GeSi3C3Sn [P3m1] was studied in hybrid DFT (HSE06), where its average DOS within approximately ±0.4 eV of the Fermi level equals 0.084 states/eV per atom.
Neutral hydrogen at an interstitial site (H(i)) in NbRuPt2 [P4/mmm] (supercell of 32 atoms) was studied in TASK, where its average DOS within approximately ±0.4 eV of the Fermi level equals 0.520 states/eV per atom.
Within DFT (PBEsol), Fe6CoPd3Ni2 [P4mm] is found to have an average DOS within approximately ±0.4 eV of the Fermi level of 0.862 states/eV per atom, a degree of spin polarisation around E_F of -55.46 % and a maximum spin magnetic moment on a single atom of 2.916 μ_B.
Within DFT (r2SCAN), Nb4Ru4CN3 [I4mm] is found to have an average DOS within approximately ±0.4 eV of the Fermi level of 0.600 states/eV per atom, a VRH shear modulus G of 163.7 GPa, a Young's modulus (Voigt–Reuss–Hill average) of 415.1 GPa, an enthalpy of mixing ΔH_mix from the P4/nmm end members NbRuN and NbRuC of 1.924 meV per atom, a VRH Poisson's ratio of 0.268 and a polycrystalline P-wave velocity of 7.357 km s⁻¹.
Within GFN1-xTB (tight binding), Si5C [P-6m2] is found to have an average DOS within approximately ±0.4 eV of the Fermi level of 0.139 states/eV per atom.
Within DFT (r2SCAN), oxygen on the nitrogen site (O(N)) (site 2 of 2) in Ti4N3 [R-3m] (1 of 12 replaced) (remark: doubtful: the average over energy may be far from the value at the Fermi level itself, and can even change the other way) is found to have an average DOS within approximately ±0.4 eV of the Fermi level of 0.455 states/eV per atom.
Manganese on the niobium site (Mn(Nb)) in 2H-NbS2 (1 of 8 replaced) was studied in DFT-LDA, where its average DOS within approximately ±0.4 eV of the Fermi level equals 0.642 states/eV per atom, its total spin moment per cell equals 0.002 μ_B and its maximum spin magnetic moment on a single atom equals 0.001 μ_B.
Within hybrid DFT (HSE06), Fe substituting for Ni in Zr3CoNiSi3 [Amm2] (1 in 6) is found to have an average DOS within approximately ±0.4 eV of the Fermi level of 0.438 states/eV per atom.
Iron on the silicon site (Fe(Si)) in ZrNi2Si2 [I4/mmm] (1 of 10 replaced) was studied in DFT (r2SCAN), where its average DOS within approximately ±0.4 eV of the Fermi level equals 0.614 states/eV per atom, its degree of spin polarisation around E_F equals -0.37 %, its total spin moment per cell equals 2.146 μ_B and its maximum spin magnetic moment on a single atom equals 2.386 μ_B.
Lead on the indium site (Pb(In)) (12-fold site) in BaPt4In6 [P-6m2] (1 of 18 replaced) was studied in DFT (r2SCAN), where its average DOS within approximately ±0.4 eV of the Fermi level equals 0.343 states/eV per atom.
Within r²SCAN+SOC, Ti2PdN [R-3m] (remark: doubtful: the average over energy may be far from the value at the Fermi level itself, and can even change the other way) is found to have an average DOS within approximately ±0.4 eV of the Fermi level of 0.618 states/eV per atom.
Within hybrid DFT (HSE06), lead on the arsenic site (Pb(As)) in Zr6FeAs2 [P-62m] (1 of 6 replaced) is found to have an average DOS within approximately ±0.4 eV of the Fermi level of 0.681 states/eV per atom.
A neutral vacancy on the carbon sublattice (V(C)) (site 4 of 6) in TiHf4NbC6 [P3m1] (supercell of 48 atoms) was studied in r²SCAN+SOC, where its average DOS within approximately ±0.4 eV of the Fermi level equals 0.204 states/eV per atom.
NaInGe [F-43m] was studied in r²SCAN-L, where its average DOS within approximately ±0.4 eV of the Fermi level equals 0.075 states/eV per atom.
La2Pd4Zn3In [P-4m2] was studied in TM, where its average DOS within approximately ±0.4 eV of the Fermi level equals 0.627 states/eV per atom.
A neutral vacancy on the hafnium sublattice (V(Hf)) in HfSnS2 [R-3m] (supercell of 36 atoms) was studied in DFT (r2SCAN), where its average DOS within approximately ±0.4 eV of the Fermi level equals 0.324 states/eV per atom.
Mg2PdH4 [I4/mmm] was studied in hybrid DFT (HSE06), where its average DOS within approximately ±0.4 eV of the Fermi level equals 0.078 states/eV per atom.
NiAu3As8 [R-3] was studied in rev-vdW-DF2, where its average DOS within approximately ±0.4 eV of the Fermi level equals 0.417 states/eV per atom.
Within HSEsol, a neutral titanium-on-zirconium antisite (Ti(Zr)) (site 1 of 2) in Zr2TiRuN4 [P2_1/m] (supercell of 32 atoms) is found to have an average DOS within approximately ±0.4 eV of the Fermi level of 0.182 states/eV per atom.
A neutral Pd vacancy (12-fold site) in CaPd3Ge2 [P63/mmc] (36-atom cell) was studied in MVS, where its average DOS within approximately ±0.4 eV of the Fermi level equals 0.422 states/eV per atom.
Within DFT (PBEsol), yttrium on the barium site (Y(Ba)) in BaRh3Ge2 [P6/mmm] (1 of 6 replaced) is found to have an average DOS within approximately ±0.4 eV of the Fermi level of 0.363 states/eV per atom.
A neutral palladium interstitial (Pd(i)) in half-Heusler YbPdBi (supercell of 24 atoms) was studied in DFT (PBEsol) (remark: doubtful), where its average DOS within approximately ±0.4 eV of the Fermi level equals 5.428 states/eV per atom.
Within DFT (PBEsol), a neutral V vacancy in V2MoCr [P4/mmm] (32-atom cell) is found to have an average DOS within approximately ±0.4 eV of the Fermi level of 0.931 states/eV per atom.
Hf2Zr2O [P4/mmm] was studied in DFT (r2SCAN), where its average DOS within approximately ±0.4 eV of the Fermi level equals 0.714 states/eV per atom.